Within transition-state theory on HSE06-D3(BJ)//r2SCAN+rVV10, the reaction SiH3CH3(g) → SiH2CH3* + H* (dissociative adsorption) at the two atoms of one dimer (bare Ge and bare Ge) on clean germanium (001) 2×1 surface under an equibiaxial in-plane strain of −3.0% (surface cell area 2.41 nm²) (remark: r2SCAN+rVV10 missed its lab check on barriers) is found to have a log10 of the rate of crossing the barrier in s⁻¹ (from the gas at 1 Torr, per free site, 300 °C) of 0.6, a log10 of the rate of crossing the barrier in s⁻¹ (from the gas at 1 Torr, per free site, 400 °C) of 0.9, a log10 of the rate of crossing the barrier in s⁻¹ (from the gas at 1 Torr, per free site, 500 °C) of 1.1, a log10 of the rate constant of crossing the barrier in s⁻¹ (from the adsorbed state, 300 °C) of 6.2, a log10 of the rate constant of crossing the barrier in s⁻¹ (from the adsorbed state, 400 °C) of 7.1 and a log10 of the rate constant of crossing the barrier in s⁻¹ (from the adsorbed state, 500 °C) of 7.8.
polar orthorhombic ZrO2 (space group Pca2_1) with 3.12% of the cations replaced by Ge and 3.12% by Ti (zero external stress, random alloy modelled by one Zr30GeTiO64 SQS) was studied in GGA-PBEsol, where its mean static permittivity (at fixed strain) equals 28.8, its static permittivity along the long axis a (at fixed strain) equals 23.2, its static permittivity along b (at fixed strain) equals 31.8 and its static permittivity along the polar axis c (at fixed strain) equals 31.4.
Within r2SCAN meta-GGA, Ga on Al's site at the antiphase boundary on (112) in NiAl (space group Pm-3m) (with a shift of 1/2[11-1]) is found to have a Bader charge of Ga (on the site nearest the fault plane) of -0.12 e, a distance from Ga to its nearest atom (on the site nearest the fault plane) of 2.419 Å, a Bader charge of Ga (far from the fault) of 0.18 e, a distance from Ga to its nearest atom (far from the fault) of 2.482 Å and a relaxation volume (far from the fault) of 0.3 Å³.
Within rev-vdW-DF2//r2SCAN+rVV10, the reaction MeSH → SMe* + H* (by S-H scission; MeSH = methanethiol) on bare Ru(0001) (1.01 nm² cell) (remark: not checked against measurements) is found to have a reaction energy (from the separated reactants to the adsorbed products) of -2.89 eV.
N_O in amorphous In-Ga-Zn-O (In:Ga:Zn = 1:2:1) (O site coordinated by one Ga (1.88 Å), two Zn (2.03, 2.12 Å) and one In (2.32 Å) in the pristine host, Fermi level at CBM, relative to ½N2 and ½O2) was studied in DD-PBE0 (remark: a learned potential made the glass; not checked against measurements, and a related check on crystals missed; a single hole may be bound too weakly; one site in one model), where its formation energy (charge 0) equals 4.81 eV.
A surface Hf atom (bonded to 6 O, and to C of the adsorbate; 3.2 Å below the adsorbate-free surface's top heavy atom) beside intact adsorbed 1,3-dimethylimidazol-2-ylidene on amorphous HfO2 with 6.7 OH per nm² (coverage 0.84 per nm²) was studied in PBEsol ΔSCF on r2SCAN+rVV10 geometries (remark: its lab check passed, but had no case like this; one small patch, and a learned potential made the glass; its calibration, in a metal, may not carry over; less sure for a transition metal in a compound), where its core-level Hf 4f7/2 binding energy (from the vacuum level of the adsorbate-free surface, calibrated to one measured line) equals 20.30 eV.
gas-phase PH2Cl fragmenting into PHCl and atomic hydrogen was studied in ωB97M-V//ωB97X-D3(BJ) (remark: not checked against measurements), where its bond dissociation energy at 0 K equals 3.28 eV.
Within scalar-relativistic r2SCAN, an isolated system of one neutral titanium atom and one neutral arsenic atom (energetically lowest electronic state obtained) is found to have an energy of the next electron configuration found above the lowest (1.3 Å apart) of 0.34 eV, an energy of the next electron configuration found above the lowest (1.4 Å apart) of 0.58 eV, an energy of the next electron configuration found above the lowest (1.5 Å apart) of 0.74 eV, an energy of the next electron configuration found above the lowest (1.6 Å apart) of 0.09 eV, an energy of the next electron configuration found above the lowest (1.8 Å apart) of 0.29 eV and an energy of the next electron configuration found above the lowest (2 Å apart) of 0.15 eV.
Within RPBE//r2SCAN+rVV10, the etch step (*Si)SiF3 + HF(g) + NH3(g) → *SiH + NH3(g) + SiF4(g) (HF breaking the last Si-Si back bond, with NH3 as the proton's relay; once the site has reacted with 2 HF) on Si(110), with one H on each top Si atom (1.25 nm² cell) (remark: not checked against measurements) is found to have a co-adsorption energy of both molecules before reaction (negative if bound) of -0.50 eV.
Within r2SCAN-D4//ωB97X-D3(BJ), dissociative electron ionization of gaseous Hf(SiH3)4 to SiH3, rearranged Hf(SiH3)3⁺ and 2e⁻ (remark: not checked against measurements) is found to have a thermochemical threshold energy at 0 K of 9.08 eV.
Within r2SCAN with a full core hole, an O atom (neighbours Zn at 1.90 Å (which has 4 O), Zn at 2.03 Å (5 O), In at 2.19 Å (5 O), In at 2.29 Å (5 O)) in amorphous multicomponent oxide with In, Ga and Zn cations in a mole ratio of 3:1:2 (quenched, defect-free, sample ID 1, 1 eV broadening applied, energy calibrant: measured ZnO peak) (remark: such values missed their lab check; a learned potential made the glass) is found to have an onset of the O K-edge absorption (where the cross-section reaches 0.25 Mb) of 531.54 eV, a centroid of the O K-edge absorption (over 528 to 548 eV) of 538.50 eV, a peak energy of the O K-edge absorption (1st of 3 peaks) of 533.2 eV, a peak energy of the O K-edge absorption (2nd of 3 peaks) of 538.4 eV and a peak energy of the O K-edge absorption (3rd of 3 peaks) of 546.8 eV.
A surface Si atom (bonded to 3 O, and to F of the adsorbate; 1.5 Å below the adsorbate-free surface's top heavy atom) beside reacted BF3 (split into BF2 (on O) and F (on Si)) on dried amorphous SiO2, with strained, exposed Si and 1.4 free OH per nm² (coverage 0.69 per nm²) was studied in r2SCAN+rVV10 (remark: one small patch, and a learned potential made the glass; the surface is metastable, as it has a lower form; other products may be lower), where its shortest bond length Si-O equals 1.61 Å, its longest bond length Si-O equals 1.62 Å and its bond length Si-F (to the adsorbate) equals 1.58 Å.
IrF5 on Al/Ir-terminated IrAl(110) was studied in rev-vdW-DF2 (remark: this method missed its lab check on binding energies; some starts fell apart, so it may be short-lived), where its harmonic free energy of adsorption at 10 Pa (200 °C) equals -4.46 eV, its harmonic free energy of adsorption at 10 Pa (300 °C) equals -4.15 eV and its harmonic free energy of adsorption at 10 Pa (400 °C) equals -3.84 eV.
the gas-phase reaction Rh(hfac)(chd) → Rh(chd) + hfac (chd: 1,3-cyclohexadiene, hfac: hexafluoroacetylacetonato) was studied in ωB97M-V//PBE0-D3(BJ) (remark: not checked against measurements; unsure, as CCSD(T) disagrees; a structure keeps a stray imaginary mode), where its bond dissociation enthalpy at 298 K equals 471.2 kJ/mol, its Gibbs energy of reaction at 298 K and 1 bar equals 402 kJ/mol, its Gibbs energy of reaction at 500 K and 1 bar equals 353 kJ/mol and its Gibbs energy of reaction at 700 K and 1 bar equals 305 kJ/mol.
Within r2SCAN+rVV10, the reaction Zr* + 4 F* + 4 HNMe2(g) → Zr vacancy + Zr(NMe2)4(g) + 4 HF(g) at a top Zr atom (originally bonded to already come out onto the surface, 6.4 Å from its site, and has 6 F) on fluorinated m-ZrO2(-111) with 18.0 F/nm² (rebuilt surface, 1.33 nm² simulation cell) (remark: this method missed its lab check on which materials etch; the surface has many rebuilt forms, and lower ones may exist; the surface is metastable, as it has a lower form) is found to have an overall reaction energy per atom removed of 7.45 eV.
Within r2SCAN-D4//ωB97X-D3(BJ), the gas-phase dissociative electron attachment e⁻ + Zr(CF3)(OMe)3 → Zr(CF3)(OMe)2⁻ (rearranged) + OCH3 (remark: not checked against measurements) is found to have a thermochemical threshold energy at 0 K of 1.71 eV.